Computed values

Bi2AuCuS4 (bismuth gold copper sulfide) (space group #6), +1.5% (001) biaxial strain by DFT (PBEsol) → a 6.481 angstrom, cell parameter along the b axis 4.061 angstrom, lattice constant c 6.870 angstrom, density ρ 7.409 g/cc, average distance from each atom to its closest neighbor 2.463 angstrom, distance from bismuth to the closest atom in its first coordination shell 2.737 angstrom
InTe, sheet, on the lattice of InSe by optB88-vdW → ionization potential 5.04 eV
lithium fluoride (LiF) (space group #139) by rev-vdW-DF2 (remark: doubtful) → lattice constant c 11.26 angstrom
PdNi3 (space group Cmmm), -1.2% biaxial strain in the (100) plane by DFT (PBE) → N(E) within ~0.2 eV of EF 1.569 states/eV per atom, spin polarisation in the vicinity of the Fermi level -78.40 %, highest spin magnetic moment among all atomic sites 0.755 μB